DFT results

| formula | space group | system | theory | remark | EA [eV] | lab value |
|---|---|---|---|---|---|---|
| Cs2RbAsF6 | Fm-3m | (110) surface, 10.0 Å film | r2SCAN | - | 1.12 | - |
| KGaH2 | Cmcm | (001) surface, 18.0 Å film | r²SCAN+D3(BJ)-ATM+SOC | - | 2.69 | - |
| Ti2VO6 (titanium vanadium oxide) | Pnnm | (100)-oriented surface, d_slab = 9.3 Å | HSE12s | doubtful: this k-mesh is coarse for a metal | 4.43 | - |
| RaBe2P2 (radium beryllium phosphide) | I4/mmm | (100)-oriented surface, d_slab = 7.5 Å | BEEF-vdW | - | 3.96 | - |
| CsTlF2 (cesium thallium fluoride) | C2/m | (001)-oriented surface, d_slab = 5.4 Å | r2SCAN | - | 1.42 | - |
| InAl2NAs2 (11-20) surface | P3m1 | d_slab = 7.7 Å | TASK | - | 3.75 | - |
| SrHfP2 (strontium hafnium phosphide) | R3m | (11-20)-oriented surface, d_slab = 5.7 Å | LDA | - | 3.43 | - |
| InGa4PSb4 (11-20) surface | R3m | d_slab = 4.3 Å | r²SCAN+SOC | - | 3.78 | - |
| HgZn3STe3 | P3m1 | (11-20) surface, 10.6 Å film | PBEsol | - | 3.93 | - |
| RaGaAs | P3m1 | (11-20) surface, 8.7 Å film | HSE06 | - | 2.64 | - |
| ordered Sr0.8Ca0.2O (110) surface | I4/m | d_slab = 22.6 Å | r²SCAN+D4 | - | 0.80 | - |
| CsCaI3 (cesium calcium iodide) | R-3c | (10-10)-oriented surface, d_slab = 5.0 Å | r2SCAN | - | 1.97 | - |
| Ba2V2O7 | C2/m | (110) surface, 18.5 Å film | PBEsol | - | 2.41 | - |
| cubic BAs | F-43m | (110) surface, 16.9 Å film | LAK | - | 4.61 | - |
| HgGaTeI | - | Ge substituting for Ga in a sheet, 1 in 9 | HSE06 | doubtful | 4.25 | - |
| CsRbLa2O4 (cesium rubidium lanthanum oxide) | P-6m2 | (11-20)-oriented surface, d_slab = 5.6 Å | HSE06 | - | 0.82 | - |
| CsNaCd2Sb2 (cesium sodium cadmium antimonide) | P-3m1 | (11-20)-oriented surface, d_slab = 9.7 Å | r2SCAN | - | 2.70 | - |
| Cs3H2F (001) surface | Immm | d_slab = 13.0 Å | r2SCAN | - | 0.36 | - |
| K3NbO2S2 (110) surface | Fmm2 | d_slab = 17.2 Å | r2SCAN | - | 2.35 | - |
| HgSbP (11-20) surface | P3m1 | d_slab = 5.8 Å | r2SCAN | - | 3.79 | - |
| SiC | R3m | isolated sheet, 3L | TASK | doubtful | 2.12 | SiC (phase not stated): electron affinity = 4 eV |
| MgZnSSe | R3m | (11-20) surface, 6.0 Å film | vdW-DF-cx | - | 3.11 | - |
| ZrHgS2 (zirconium mercury sulfide) | R-3m | (11-20)-oriented surface, d_slab = 7.2 Å | SG4 | - | 4.36 | - |
| Li3LaAs2 (lithium lanthanum arsenide) | P-3m1 | (10-10)-oriented surface, d_slab = 18.7 Å | LDA | - | 3.89 | - |